Calculated properties

Zn$_2$Ni$_3$Mn (10$\bar{1}$0) [P$\bar{3}$m1], 7.0 Å thick film; HSE12; density of states within about 0.2 eV of the Fermi level 0.160 states/eV per atom; spin polarisation near the Fermi level 45.96 %; largest spin moment on one atom 4.279 μB
ScNi2Zn [P4/mmm], (110) surface, 4.4 Å film; DFT (r2SCAN) (remark: doubtful); density of states within about 0.2 eV of the Fermi level 0.520 states/eV per atom
HfNiAs$_2$ (100) [P4/nmm], 3.8 Å thick film; DFT-PBEsol; density of states within about 0.2 eV of the Fermi level 0.691 states/eV per atom
SnAgY (10$\bar{1}$0) [P6$_3$mc], 8.1 Å thick film; DFT-PBEsol; density of states within about 0.2 eV of the Fermi level 0.624 states/eV per atom
Ti$_6$NO (10$\bar{1}$1) [P$\bar{3}$1c], 8.0 Å thick film; r2SCAN+D3(BJ); density of states within about 0.2 eV of the Fermi level 0.901 states/eV per atom
NiLaAs$_2$ (100) [P4/nmm], 4.0 Å thick film; BLYP; density of states within about 0.2 eV of the Fermi level 0.535 states/eV per atom
Ni$_3$Pt$_3$Co, (010) slab, roughly 7 angstroms thick, using the ordered phase's crystallographic axes; HSEsol; density of states within about 0.2 eV of the Fermi level 0.335 states/eV per atom; spin polarisation near the Fermi level -19.04 %; largest spin moment on one atom 2.392 μB
La6AuAg2 [P-3m1], (10-11) surface, 8.5 Å film; DFT-PBEsol; density of states within about 0.2 eV of the Fermi level 1.355 states/eV per atom
Nb$_2$ZrC$_3$ (010) [Immm], 4.5 Å thick film; HSE12s+SOC; density of states within about 0.2 eV of the Fermi level 0.325 states/eV per atom
CuNiTe (001) [P4/nmm], 17.3 Å thick film; DFT (r2SCAN); density of states within about 0.2 eV of the Fermi level 0.538 states/eV per atom
MoNi4 [I4/m], (100) surface, 11.3 Å film; DFT (r2SCAN); density of states within about 0.2 eV of the Fermi level 0.896 states/eV per atom
TiZrSi (001) [I4/mmm], 22.0 Å thick film; HSE12s; density of states within about 0.2 eV of the Fermi level 0.810 states/eV per atom
Sc4Co2Cu [R-3m]; hybrid DFT (HSE06); density of states within about 0.2 eV of the Fermi level 0.480 states/eV per atom
CoTeI [Pmmn], 2D sheet, layer count 2; DFT (LDA); density of states within about 0.2 eV of the Fermi level 0.476 states/eV per atom
Nb$_3$CN$_2$ (001) [Immm], 4.7 Å thick film; DFT (r2SCAN); density of states within about 0.2 eV of the Fermi level 0.474 states/eV per atom
NiIr$_2$Ge$_4$ (110) [C2/m], 10.1 Å thick film; DFT-PBEsol; density of states within about 0.2 eV of the Fermi level 0.491 states/eV per atom